Computed values

When Mn$_{2}$Ca$_{2}$As$_{2}$N in I4/mmm is calculated with r²SCAN+SOC, the magnetic anisotropy constant is -0.42 MJ/m³ and the magnetic anisotropy energy is -0.17 meV per magnetic atom. We ran r2SCAN on ZnPt$_{2}$Ni$_{8}$ in C2/m and found that its field gradient Vzz (Pt) is 4.29 ×10²¹ V/m² and its field gradient's asymmetry (Pt) is 0.99. We ran r2SCAN on ZnMgCa$_{2}$N in P4/mmm and found that its field gradient's asymmetry (N) is 0.16. When IrCsO$_{4}$ in I4$_{1}$/a is calculated with r2SCAN, the quadrupole coupling size (Ir) is 48.3 MHz and the highest NQR line (Ir) is 24.1 MHz. When AuMnHf$_{2}$ in P4/mmm is calculated with r2SCAN, the field gradient Vzz (Au) is -18.3 ×10²¹ V/m², the field gradient's asymmetry (Au) is 0.00, the quadrupole coupling size (Au) is 242 MHz and the highest NQR line (Au) is 121 MHz. We ran HSE06+SOC on Pd$_{3}$NiS$_{4}$ in P4$_{2}$/m and found that its undoped conductivity over relaxation time (a, 600 K) is 0.00027 ×10¹⁸ per Ω m s, its undoped conductivity over relaxation time (a, 900 K) is 0.016 ×10¹⁸ per Ω m s, its undoped conductivity over relaxation time (c, 600 K) is 0.00012 ×10¹⁸ per Ω m s and its undoped conductivity over relaxation time (c, 900 K) is 0.0070 ×10¹⁸ per Ω m s. When WSrN$_{3}$ in P1 is calculated with r2SCAN, the rms displacement along one axis at 298 K (Sr) is 0.083 Å, the rms displacement along one axis at 298 K (W) is 0.058 Å and the rms displacement along one axis at 298 K (N) is 0.083 Å. We ran r²SCAN+U on MoBaSbO$_{6}$ in P312 and found that its rms displacement along one axis at 0 K (Ba) is 0.041 Å, its rms displacement along one axis at 0 K (Mo) is 0.034 Å, its rms displacement along one axis at 0 K (Sb) is 0.033 Å and its rms displacement along one axis at 0 K (O) is 0.059 Å. When OsTiSrO$_{6}$ in C2 is calculated with r²SCAN shifted to the HSE06 gap, the birefringence at 589 nm is 0.260. When AuCuHf$_{2}$ in P4mm is calculated with r2SCAN, the quadrupole coupling size (Au) is 184 MHz and the highest NQR line (Au) is 91.9 MHz. We ran r2SCAN on Ga$_{2}$Zn$_{3}$Ba$_{4}$ in C2/m and found that its nearest neighbours (Zn–Ga) is 2.62 Å, its nearest neighbours (Zn–Zn) is 2.64 Å and its nearest neighbours (Ba–Ga) is 3.44 Å. When C24H20FeN10O2 in P-1 is calculated with r²SCAN+rVV10 shifted to the HSE06 gap, the direct absorption at 589 nm is 26 per μm. When WO2 in I41md is calculated with r2SCAN, the net magnetic moment is 0.00 μB per atom. We ran r2SCAN on PtNiLa$_{3}$ in C2/m and found that its field gradient Vzz (Pt) is -26.5 ×10²¹ V/m² and its field gradient's asymmetry (Pt) is 0.51. When Ir$_{3}$La$_{3}$Sb$_{4}$ in I-43d is calculated with r2SCAN, the quadrupole coupling size (Ir) is 117 MHz and the highest NQR line (Ir) is 58.7 MHz. When AuF$_{4}$ in Fdd2 is calculated with r2SCAN, the rms displacement along one axis at 298 K (Au) is 0.113 Å and the rms displacement along one axis at 298 K (F) is 0.157 Å. When IrRh$_{2}$W in Cmcm is calculated with r2SCAN, the quadrupole coupling size (Ir) is 113 MHz and the highest NQR line (Ir) is 57.7 MHz. We ran r²SCAN+rVV10 with HSE06 band edges on P-3m1 Er2O2Se(0001) on F-43m GaN(111)A (remark: 4f levels left out) and found that its valence offset (film less substrate) is 1.49 eV and its conduction offset (film less substrate) is 1.46 eV. We ran r²SCAN+SOC on Pt$_{2}$PdCo in R3m and found that its orbital moments (spins along c, Co) is 0.078 μB, its orbital moments (spins along c, Pd) is 0.036 μB, its orbital moments (spins along a, Co) is 0.025 μB and its orbital moments (spins along a, Pd) is 0.011 μB. When Ir$_{3}$Sc$_{2}$Si in R-3m is calculated with r2SCAN, the quadrupole coupling size (Ir) is 510 MHz and the highest NQR line (Ir) is 294 MHz. We ran r2SCAN on MoV$_{2}$O$_{6}$ in P4$_{2}$/mnm and found that its spin wave stiffness is 581 meV Å² and its exchange stiffness is 10 pJ/m. We ran HSE06 on W$_{3}$Fe$_{5}$Ca$_{8}$O$_{24}$ in P-1 and found that its calculated band gap is 0.27 eV. When gold-197 Mössbauer spectra of SnAuSr$_{2}$ in P4/mmm is calculated with r2SCAN, the quadrupole splitting (Au) is 0.74 mm/s, the field gradient Vzz (Au) is 7.01 ×10²¹ V/m² and the field gradient's asymmetry (Au) is 0.00. We ran r²SCAN with HSE06 band edges on interstitial Ag in delafossite AgInO2 in R-3m (in equilibrium with the phases into which the crystal would decompose) and found that its formation energy with Fermi level at valence band top (charge +1) is 0.27 eV.